Simulation summary

Sr<sub>2</sub>YS<sub>3</sub>(11-20) surface (space group P-3m1, trigonal) (8.1 Å film) was studied in r2SCAN, where its average nearest-neighbor distance equals 2.794 Å, its extent of the slab's atomic coordinates along the surface normal equals 6.431 Å and its closest atom–atom distance equals 2.634 Å. The (110) surface of CaY2Se4 (space group Imma) (8.7 Å film) was studied in HSE06, where its average nearest-neighbor distance equals 2.815 Å, its extent of the slab's atomic coordinates along the surface normal equals 7.064 Å and its closest atom–atom distance equals 2.764 Å. In<sub>2</sub>SeS(100) surface (space group Pmn2<sub>1</sub>, orthorhombic) (10.1 Å film) was studied in HSE06, where its average nearest-neighbor distance equals 2.518 Å, its extent of the slab's atomic coordinates along the surface normal equals 8.699 Å and its closest atom–atom distance equals 2.361 Å. ScTaN<sub>2</sub>(11-20) surface (space group P6<sub>3</sub>/mmc, hexagonal) (4.6 Å film) was studied in r2SCAN, where its average nearest-neighbor distance equals 2.021 Å, its extent of the slab's atomic coordinates along the surface normal equals 3.147 Å and its closest atom–atom distance equals 1.931 Å. The (101) surface of Co2Pt3Cu (space group P4/mmm) (7.8 Å film) was studied in r2SCAN, where its average nearest-neighbor distance equals 2.539 Å, its extent of the slab's atomic coordinates along the surface normal equals 6.776 Å and its closest atom–atom distance equals 2.395 Å. Within PBEsol, Fe<sub>4</sub>Pt<sub>3</sub>Ni(110) surface (space group P4/mmm, tetragonal) (3.8 Å film) is found to have an average nearest-neighbor distance of 2.474 Å, an extent of the slab's atomic coordinates along the surface normal of 1.886 Å and a closest atom–atom distance of 2.337 Å. Within PBEsol, Ba<sub>2</sub>Ag<sub>3</sub>Se<sub>2</sub>S<sub>2</sub>(100) surface (space group I4/mmm, tetragonal) (4.8 Å film) is found to have an average nearest-neighbor distance of 2.673 Å, an extent of the slab's atomic coordinates along the surface normal of 7.275 Å and a closest atom–atom distance of 2.414 Å. RuPdGa<sub>2</sub>(110) surface (space group P4/mmm, tetragonal) (6.5 Å film) was studied in r2SCAN, where its average nearest-neighbor distance equals 2.565 Å, its extent of the slab's atomic coordinates along the surface normal equals 4.476 Å and its closest atom–atom distance equals 2.510 Å.